Crystal  Symmetry  Case  Functional  Remark  E_form [eV]
monoclinic In6AlAs2Sb5  Cm  neutral antisite antimony on the indium sublattice (site 5 of 6), 42-atom supercell, referenced to the pure elements  GGA-PBEsol  doubtful: it relaxed to a cell whose proportions differ from the given one's by over 8%  1.40
V7Ni  Im-3m  neutral Ni vacancy, 32-atom cell, Ni-rich  DFT-LDA  doubtful: it includes the strain energy of another functional's geometry  3.13